Calculated properties

Task: estimate the TASK result for Ag<sub>3</sub>CuGe<sub>2</sub>Si<sub>2</sub>Te<sub>12</sub>Zn<sub>4</sub> (P1).
Answer: calculated excess of the least direct gap over the band gap in TASK 0.03 eV